First-principles data

a free-standing (001) slab of monoclinic (P21/c) ZrO2 with 6 cation layers (1 Ba_Zr and 1 V_O in a bare 2×1 cell of 54 Å², dopants in the first subsurface cation layer) was studied in LDA on r2SCAN+rVV10 geometries (remark: not checked against measurements; includes a lasting rearrangement of the host), where its Ba solution energy with rock-salt BaO as the Ba source and monoclinic ZrO2 as the sink equals 0.316 eV per Ba and its doping-induced change in the vacuum level difference (dopant-side surface minus opposite surface) equals -0.46 eV.